BaPtZn2 in #63; the Boltzmann equation for a metal (r2SCAN, scaled by Ziman's formula, with PBEsol's spin-orbit correction); electrical resistivity due to phonon scattering at 77 K in the Ziman approximation, using r2SCAN with any correction for spin-orbit interaction: 8.12 μΩ cm
Sc4Sb3Se in #65; the Boltzmann equation for a metal (r2SCAN, scaled by Ziman's formula, with PBEsol's spin-orbit correction); electrical resistivity due to phonon scattering at 77 K in the Ziman approximation, using r2SCAN with any correction for spin-orbit interaction: 3.07 μΩ cm